DFT results

the sublimation 1/2 In2(C5H9O2)2(C4H9)4(s) → InC13H27O2(g) (C5H9O2 has SMILES [O-]CC1CCCO1, C4H9 has SMILES [CH2-]C(C)C), molecular crystal, space group P-1, 1 formula unit per primitive cell, hypothetical packing copied from the Al analogue by rev-vdW-DF2 (remark: this method missed its lab check on differences between like compounds) => vibrational zero-point energy of the vapour relative to the solid -3.8 kJ/mol
solid Ga(C5H7O3)3 (C5H7O3 has SMILES COC(=O)C=C(C)[O-]), molecular crystal, space group P-1, 2 formula units per primitive cell, hypothetical packing copied from the Al analogue by rev-vdW-DF2 (remark: this method missed its lab check on differences between like compounds) => vibrational zero-point energy of the vapour relative to the solid -5.5 kJ/mol
solid Mn(C3HF4)(CO)5 (C3HF4 has SMILES FC(F)=[C-]C(F)F), molecular crystal, space group P21/c, 4 formula units per primitive cell by rev-vdW-DF2 (remark: this method missed its lab check on differences between like compounds) => vibrational zero-point energy of the vapour relative to the solid -3.7 kJ/mol